{"compound": "TaWGe2Si2", "system": "slab model of the (100) surface, thickness: approx. 8 Å, indexing: ordered cell, substitution: Pt for outermost Ge", "method": "r2SCAN", "near-Fermi-level density of states (DOS, window half-width ≈ 0.2 eV) [states/eV per atom]": 0.630}
{"compound": "fluorite-type LuH2", "space_group": "Fm-3m", "method": "PBE", "near-Fermi-level density of states (DOS, window half-width ≈ 0.2 eV) [states/eV per atom]": 0.195, "mean Fermi speed [10⁵ m/s]": 7.169}
{"compound": "monoclinic TaWS4", "space_group": "Cm", "method": "PBE+D3(BJ)", "near-Fermi-level density of states (DOS, window half-width ≈ 0.2 eV) [states/eV per atom]": 0.405}
{"compound": "Heusler MnRh2Ge", "system": "(110) surface, 6.4-Å-thick slab", "method": "r2SCAN", "near-Fermi-level density of states (DOS, window half-width ≈ 0.2 eV) [states/eV per atom]": 0.565, "spin polarization around the Fermi energy [%]": -0.57, "largest on-site spin moment [μ_B]": 4.167}
{"compound": "monoclinic CoPtCu5", "space_group": "Cm", "system": "(010) surface, 6.5-Å-thick slab", "method": "LDA", "near-Fermi-level density of states (DOS, window half-width ≈ 0.2 eV) [states/eV per atom]": 0.750, "spin polarization around the Fermi energy [%]": -44.68, "largest on-site spin moment [μ_B]": 1.647}
{"compound": "Ta2WSi6", "system": "(001) film, about 13 Å thick ({0001} on the underlying hexagonal axes), with Nb for the outermost Ta", "method": "RPBE", "near-Fermi-level density of states (DOS, window half-width ≈ 0.2 eV) [states/eV per atom]": 0.539}
{"compound": "monoclinic TaSnS4", "space_group": "P2/m", "system": "atomically thin sheet, 2-layer stack", "method": "LDA", "near-Fermi-level density of states (DOS, window half-width ≈ 0.2 eV) [states/eV per atom]": 0.403}
{"compound": "MnP-type palladium monosilicide", "system": "(010) surface, 3.5-Å-thick slab", "method": "PBEsol", "near-Fermi-level density of states (DOS, window half-width ≈ 0.2 eV) [states/eV per atom]": 0.486}
{"compound": "ZrRuNiSi2", "space_group": "I-4m2", "system": "(100) surface, 5.8 Å film", "method": "r2SCAN+rVV10", "near-Fermi-level density of states (DOS, window half-width ≈ 0.2 eV) [states/eV per atom]": 0.727}
{"compound": "TiTaWMo", "space_group": "Cmm2", "system": "(010) surface, 9.1 Å film", "method": "LDA", "near-Fermi-level density of states (DOS, window half-width ≈ 0.2 eV) [states/eV per atom]": 1.125}
{"compound": "costibite CoSbS", "space_group": "Pmn21", "system": "(010) surface, 9.6 Å film", "method": "LDA", "remark": "doubtful", "near-Fermi-level density of states (DOS, window half-width ≈ 0.2 eV) [states/eV per atom]": 0.331}
{"compound": "rhombohedral nickel monoaluminide", "space_group": "R-3m", "system": "(11-20) surface, 5.4-Å-thick slab", "method": "PBEsol", "near-Fermi-level density of states (DOS, window half-width ≈ 0.2 eV) [states/eV per atom]": 0.594}
{"compound": "L12 MnNi3", "space_group": "Pm-3m", "method": "PBE", "remark": "doubtful", "near-Fermi-level density of states (DOS, window half-width ≈ 0.2 eV) [states/eV per atom]": 1.008, "mean Fermi speed [10⁵ m/s]": 2.389}
{"compound": "tetragonal NiAg3", "space_group": "P4/mmm", "system": "(110) surface, 6.0-Å-thick slab", "method": "PBE", "remark": "doubtful", "near-Fermi-level density of states (DOS, window half-width ≈ 0.2 eV) [states/eV per atom]": 0.740}
{"compound": "tetragonal strontium iron arsenide", "space_group": "I4/mmm", "system": "(101) surface, 11.3-Å-thick slab", "method": "LDA", "remark": "doubtful", "near-Fermi-level density of states (DOS, window half-width ≈ 0.2 eV) [states/eV per atom]": 1.156}
{"compound": "orthorhombic iron tetraboride", "space_group": "Pnnm", "method": "LDA", "near-Fermi-level density of states (DOS, window half-width ≈ 0.2 eV) [states/eV per atom]": 0.376}
{"compound": "orthorhombic Re2AlB2", "space_group": "Cmmm", "system": "(110) surface, 8.8-Å-thick slab", "method": "PBEsol", "near-Fermi-level density of states (DOS, window half-width ≈ 0.2 eV) [states/eV per atom]": 0.568}
{"compound": "monoclinic Ti2SiGe3", "space_group": "C2", "system": "(100) surface, 4.3-Å-thick slab", "method": "LDA", "near-Fermi-level density of states (DOS, window half-width ≈ 0.2 eV) [states/eV per atom]": 0.722}
{"compound": "TiVSi4", "space_group": "Amm2", "system": "(010) surface, 6.9 Å film", "method": "PBEsol", "near-Fermi-level density of states (DOS, window half-width ≈ 0.2 eV) [states/eV per atom]": 0.501}
{"compound": "Y2C2IBr", "space_group": "Cm", "system": "sheet, 2 layers", "method": "LDA", "near-Fermi-level density of states (DOS, window half-width ≈ 0.2 eV) [states/eV per atom]": 0.294}
{"compound": "body-centered cubic metallic lithium", "system": "(110) surface, 4.9-Å-thick slab", "method": "PBEsol", "near-Fermi-level density of states (DOS, window half-width ≈ 0.2 eV) [states/eV per atom]": 0.513}
{"compound": "cubic NbAl12", "space_group": "Im-3", "system": "(001) surface, 7.6-Å-thick slab", "method": "LDA", "near-Fermi-level density of states (DOS, window half-width ≈ 0.2 eV) [states/eV per atom]": 0.395}
{"compound": "orthorhombic HfZr2CN2", "space_group": "Immm", "system": "(010) surface, 6.9-Å-thick slab", "method": "PBE", "near-Fermi-level density of states (DOS, window half-width ≈ 0.2 eV) [states/eV per atom]": 0.234}
{"compound": "3R-NbS2", "space_group": "R3m", "system": "sheet, 1 layer", "method": "r2SCAN+rVV10", "near-Fermi-level density of states (DOS, window half-width ≈ 0.2 eV) [states/eV per atom]": 0.914}
{"compound": "rhombohedral HfZrCN", "space_group": "R3m", "system": "(11-20) surface, 9.7-Å-thick slab", "method": "r2SCAN", "near-Fermi-level density of states (DOS, window half-width ≈ 0.2 eV) [states/eV per atom]": 0.344}
{"compound": "orthorhombic FeNiB2", "space_group": "Amm2", "system": "(010) surface, 4.4-Å-thick slab", "method": "PBE", "near-Fermi-level density of states (DOS, window half-width ≈ 0.2 eV) [states/eV per atom]": 0.753, "spin polarization around the Fermi energy [%]": -23.26, "largest on-site spin moment [μ_B]": 2.152}
{"compound": "orthorhombic NbPt2", "space_group": "Immm", "system": "(010) surface, 4.0-Å-thick slab", "method": "PBE", "remark": "doubtful", "near-Fermi-level density of states (DOS, window half-width ≈ 0.2 eV) [states/eV per atom]": 0.798}
{"compound": "monoclinic TiMoS4", "space_group": "Cm", "system": "atomically thin sheet, number of layers: 1", "method": "LDA", "near-Fermi-level density of states (DOS, window half-width ≈ 0.2 eV) [states/eV per atom]": 0.559}
{"compound": "PtAu", "space_group": "R-3m", "system": "(10-10) surface, 6.5 Å film", "method": "LDA", "near-Fermi-level density of states (DOS, window half-width ≈ 0.2 eV) [states/eV per atom]": 1.005}
{"compound": "monoclinic Ag3In", "space_group": "C2/m", "system": "(100) surface, 10.1-Å-thick slab", "method": "optB88-vdW", "remark": "doubtful", "near-Fermi-level density of states (DOS, window half-width ≈ 0.2 eV) [states/eV per atom]": 0.287}
{"compound": "HfTiSi4", "space_group": "F222", "method": "rev-vdW-DF2", "near-Fermi-level density of states (DOS, window half-width ≈ 0.2 eV) [states/eV per atom]": 0.346}
{"compound": "MnSe2", "space_group": "Pa-3", "system": "(001) surface, 8.7 Å film", "method": "LDA", "remark": "not the ground state", "near-Fermi-level density of states (DOS, window half-width ≈ 0.2 eV) [states/eV per atom]": 0.704, "spin polarization around the Fermi energy [%]": -57.88, "largest on-site spin moment [μ_B]": 3.239}